| formula | space group | case | measured | method | vacuum work function [eV] |
|---|---|---|---|---|---|
| ZrHfN | Cmmm, orthorhombic | (1 0 0) surface | - | r²SCAN | 3.57 |
| gallium(III) phosphide | P6$_{3}$/mmc, hexagonal | (11-21) surface | GaP (F-43m): work function 4.8 eV | r²SCAN | 5.03 |
| Ti3TaN4 | R-3m | (01-18) surface | - | r²SCAN | 2.88 |
| GeSb$_{2}$ | P-3m1, trigonal | (10-11) surface | - | r2SCAN+rVV10 | 4.40 |
| C54 niobium disilicide | - | (0 0 1) surface | NbSi2 (P6222): work function 4.18 eV (298 K) | r²SCAN | 4.17 |
| BaCu2 | P6/mmm | (0001) surface | - | r²SCAN | 1.98 |
| NiTcSc$_{2}$ | Fm-3m, cubic | (1 1 0) surface, without spin polarization | - | r2SCAN+rVV10 | 4.07 |
| Rh$_{3}$Ni$_{2}$Y$_{5}$ | R-3m, rhombohedral | (10-11) surface | - | r²SCAN | 2.98 |